According to r2SCAN+D3(BJ)-ATM, TiRuAl2 (space group Fm-3m) (on the lattice of TiAgAl2) has a density of electronic states g(E) within roughly 0.2 eV on either side of the Fermi level of 1.070 states/eV per atom, an average v_F of 2.501 10⁵ m/s, a spin polarisation in the vicinity of the Fermi level of 75.20 % and a maximum local spin moment of 0.645 μ_B.
At the SevenNet-0 (machine-learned potential) level, hexagonal WC (space group P-6m2) (+1.6% uniaxial strain along [0001]) shows an E(ε) − E(0) of 5.280 meV/atom and a σ (uniaxial, tension positive) of 10.18 GPa.
At the HSE06 level, TiNb2Mn3 (space group P4/mmm) shows a calculated electronic band gap of 0.00 eV.
At the HSE06 level, molybdenum monocarbide (space group Cmcm) (at 4 GPa) (remark: without LO-TO splitting) shows a highest-frequency Γ mode without LO–TO splitting of 573 cm-1.